Within RPBE, V2WMoS8 (P-6m2) (+1.5% biaxial strain in the (0001) plane, other dimensions held) is found to have an average DOS within approximately ±0.4 eV of the Fermi level of 0.254 states/eV per atom, an electron spin polarization in an energy window around EF of -25.91 % and a maximum atom-resolved spin moment of 0.759 μ_B.
Within hybrid DFT (HSE06), SnGe2SeTe2 (P3m1) is found to have a calculated electronic band gap of 0.77 eV.
HfZrNi6B (P4mm) was studied in vdW-DF-cx, where its average DOS within approximately ±0.2 eV of the Fermi level equals 0.455 states/eV per atom.
InGa3Al2N6 (Cm) (-1% biaxial strain in the (001) plane) was studied in PET-OMAD-S (machine-learned potential), where its mean atomic volume equals 11.5 A^3/atom.